Simulation summary

When the (100) face of CoBaO3 (space group Cmcm) (5.7 Å film) is calculated with HSEsol, the computed band gap is 2.3 eV.